We ran HSE12 on a monoclinic Y$_2$ScAlO$_6$(010) slab in No. 14 (11.1 Å film) and found that its computed minimum direct band gap is 5.429 eV.
When a monoclinic Rb$_3$LuF$_6$(010) slab in No. 12 (9.9 Å film) is calculated with HISS, the computed minimum direct band gap is 8.004 eV.
When a monoclinic Rb$_2$Te$_5$(110) slab in No. 12 (6.7 Å film) is calculated with sX-LDA, the computed minimum direct band gap is 1.441 eV.
When the (100) surface of Fr4OCl2 in I4/mmm (11.6 Å film) is calculated with HISS, the computed minimum direct band gap is 2.024 eV.
When rhombohedral MgAl$_2$Se$_4$ in No. 166 is calculated with rVV10, the computed minimum direct band gap is 0.855 eV.
We ran HSE06 hybrid DFT on an orthorhombic Ti$_2$N$_2$O(010) slab in No. 36 (12.0 Å film) and found that its computed minimum direct band gap is 3.220 eV.
When an orthorhombic Sn$_2$Se$_3$(001) slab in No. 62 (14.3 Å film) is calculated with HSE06 hybrid DFT, the computed minimum direct band gap is 1.081 eV.
When the (100) surface of OsSbTe in P21/c (12.1 Å film) is calculated with r2SCAN meta-GGA, the computed minimum direct band gap is 0.350 eV.
When a cubic BaSiF$_6$(110) slab in No. 225 (12.1 Å film) is calculated with r2SCAN-L, the computed minimum direct band gap is 5.476 eV.
We ran r2SCAN+rVV10 on a monoclinic Cu$_2$HfSe$_2$Te(110) slab in No. 12 (11.5 Å film) and found that its computed minimum direct band gap is 1.172 eV.
When a monoclinic PbSnSSe(010) slab in No. 8 (4.2 Å film) is calculated with HSE06 hybrid DFT, the computed minimum direct band gap is 1.972 eV.
When a rhombohedral CsIBr$_2$(10-10) slab in No. 166 (3.7 Å film) is calculated with HSE06 hybrid DFT (remark: doubtful: a label or description may not fit the structure that was computed), the computed minimum direct band gap is 3.696 eV.